| Formula | Symmetry | Method | ρλ along the worst axis [×10⁻¹⁶ Ω m²] |
|---|---|---|---|
| In4Se3S2 | C2/m | r²SCAN+rVV10 | 61.8 |
| Ti5Nb2Rh | Fmm2 | r²SCAN | 9.76 |